Calculated properties

| Formula | Space group | Case | Theory | Remark | Result | measured |
|---|---|---|---|---|---|---|
| Co$_{3}$Pd$_{5}$Ni$_{2}$ intermetallic | P3m1 | +3% uniaxial strain along [11-20] | PBE | - | magnetization M 0.84 Bohr magnetons per atom | - |
| ordered Sn$_{0.2}$Si$_{0.8}$C | I$\bar{4}$m2 | -1.5% biaxial strain in the (100) plane | GFN1-xTB (tight binding) | - | harmonic mean of the directional hole effective masses 0.810 m_e; ΔE vs. the undeformed cell 7.485 meV atom⁻¹; average in-plane stress (σ$_{xx}$ + σ$_{yy}$)/2 (tensile > 0) -6.955 GPa | - |
| Na$_{6}$CTe | Pmmm | - | PBE+D3 | - | electronic DOS in a window of about ±0.2 eV centered on the Fermi energy 0.260 states/eV per atom | - |
| Heusler AuCuZn$_{2}$ | Fm$\bar{3}$m | - | revPBE | - | formation energy per atom -0.19 eV atom⁻¹ | - |
| In2GaAlO6 | P-6m2 | -1.5% biaxial strain in the (0001) plane | PBE | - | atomic volume 11.4 Å3/atom | - |
| LaBiAl$_{2}$O$_{6}$ (lanthanum bismuth aluminum oxide) | P4$_{2}$/mcm | at 8 GPa | HSEsol | doubtful: the step to a band edge, which was taken from another method's bands, may not hold here | calculated band gap 4.28 eV | - |
| PbFe$_{2}$TiO$_{6}$ (lead iron titanium oxide) | R3 | +1% biaxial strain in the (0001) plane, other dimensions held | SevenNet-l3i5 (machine-learned potential) | - | ΔE vs. the undeformed cell 2.627 meV atom⁻¹; average in-plane stress (σ$_{xx}$ + σ$_{yy}$)/2 (tensile > 0) 3.482 GPa | - |
| Si4C3Ge | Pm | +1% biaxial strain in the (001) plane | PBEsol | - | atomic volume 12.6 Å3/atom | - |
| In$_{2}$Ga$_{3}$Al$_{3}$N$_{8}$ (indium gallium aluminum nitride) | Pm | +3.38% shear strain between [001] and [010] | HSE06@PBE | - | calculated direct band gap 2.083 eV | - |
| Mg3ZnO4 | C2/c | - | PBEsol | - | atomic volume 9.4 Å3/atom | - |
| Zr$_{2}$Nb$_{6}$C$_{3}$N$_{5}$ | P3m1 | +3% biaxial strain in the (0001) plane, other dimensions held | PBE | - | avg. NN distance r$_{NN}$ 2.306 Å; minimum first-shell distance around Nb 2.278 Å; distance from niobium to the furthest atom in its first coordination sphere 2.341 Å | - |
| ZrSiC$_{2}$ | P3m1 | - | PBEsol | - | formation energy per atom -0.04 eV atom⁻¹ | - |
| Pb2SnTiO6 | Pmm2 | - | LDA | - | formation energy per atom -2.16 eV atom⁻¹ | - |
| SnSi$_{2}$CGe$_{2}$ | P3m1 | +1% biaxial strain in the (0001) plane | PBEsol | - | ΔE vs. the undeformed cell 2.520 meV atom⁻¹; average in-plane stress (σ$_{xx}$ + σ$_{yy}$)/2 (tensile > 0) 2.058 GPa | - |
| PbSe (lead selenide) | - | two-dimensional structure | PBE | - | electron affinity χ 3.24 eV | - |
| MnFePtCo | P4mm | - | PBE | - | magnetization M 2.15 Bohr magnetons per atom | - |
| PbMgS$_{2}$ (lead magnesium sulfide) | R3m | at 3 GPa | rev-vdW-DF2 | - | conduction-band effective mass 0.52 m_e | - |
| In$_{2}$GaAs$_{3}$ (indium gallium arsenide) | Imm2 | - | PET-OMAD-S (machine-learned potential) | without LO-TO splitting | highest optical phonon frequency at Γ 243 cm^-1 | - |
| cuprite (Cu$_{2}$O) | - | -1.2% biaxial strain in the (001) plane | MS2 | - | conduction-band effective mass 0.97 m_e | unstrained Cu2O (cuprite, Pn-3m): electron mass 0.99 m_e (polaron mass, uncorrected) |
| wurtzite CdS | P6$_{3}$mc | - | PET-OMat-S (machine-learned potential) | - | wavenumber of the lowest-lying optical phonon at the Brillouin zone centre (negative if imaginary) 44.14 cm^-1 | - |
| ordered Mg$_{0.5}$Cd$_{0.5}$Te | P3m1 | - | SevenNet-0 (machine-learned potential) | - | atomic volume 35.4 Å3/atom | - |
| Ir$_{5}$Ni intermetallic | P$\bar{6}$m2 | - | PET-OMat-S (machine-learned potential) | - | wavenumber of the lowest-lying optical phonon at the Brillouin zone centre (negative if imaginary) 49.60 cm^-1 | - |
| Hf$_{2}$TiO$_{6}$ (hafnium titanium oxide) | I4/mmm | - | MACE-MPA-0 (machine-learned potential) | - | atomic volume 10.4 Å3/atom | - |
| BN | F$\bar{4}$3m | - | GW (G0W0 from PBE) | - | calculated band gap 6.04 eV | band gap 6.0 eV (cubic, uncertainty 0.5 eV, X-ray emission spectra) |